We ran rev-vdW-DF2 on the band of the C-C stretch of CH3 bonded to C (mixed with the C-C stretch of CH2 bonded to C and Si; one mode per cell) at the reacting site after the step O-H* + Si(nPr)Cl3 → O-Si(nPr)Cl2* + HCl on amorphous SiO2 surface model (OH coverage = 4.1 nm⁻²) (in-plane cell area of 1.5 nm²) (remark: such values missed their lab check in r2SCAN+rVV10; one small patch, and a learned potential made the glass; the product may have lower forms) and found that its harmonic vibrational wavenumber ν̃ is 1021 cm^-1.